rock-salt PbS, (110) face, 8.3 Å thick by GGA-PBE => calculated Eg 1.28 eV [experiment: bulk PbS (cubic, Fm-3m): band gap 0.41 eV (298 K)]
MgHgSi2S6 (R3) by GGA-PBEsol => mean atomic volume 18.5 Å3/atom
WNb (#65), (100) face, 9.6 Å thick by DFT-LDA => average DOS within approximately ±0.2 eV of the Fermi level 1.216 states/eV per atom
Hg2ZnTeS2 (Imm2), (100) surface, 6.4 Å film by PET-OMat-S+D3(BJ) (machine-learned potential) => surface formation energy 0.40 J/m^2
NiH (Fm-3m), (110) surface, 5.3 Å film by revPBE => electron work function 4.06 eV
In3PAsSb (Imm2), (100) surface, 6.5 Å film by revPBE+D3(BJ) (remark: doubtful: it includes the strain energy of another functional's geometry) => surface formation energy 0.78 J/m^2
In4TeSSe2 (#8) by HSE06+D3(BJ) (remark: doubtful: it includes the strain energy of another functional's geometry) => enthalpy of mixing ΔH_mix from the Cm end members In2TeSe and In2SSe 9.933 meV/atom
PtNiSi2 (#99), (110) face, 4.6 Å thick by DFT-LDA => average DOS within approximately ±0.2 eV of the Fermi level 0.245 states/eV per atom